First-principles data

Within PET-OMat-S (machine-learned potential), ordered MgAgGaSe1.5S1.5 (space group P1) is found to have a compression modulus of 51 GPa.
Within DFT-HSE06, V4FeMo3 (space group Fmmm) is found to have a compression modulus of 249 GPa.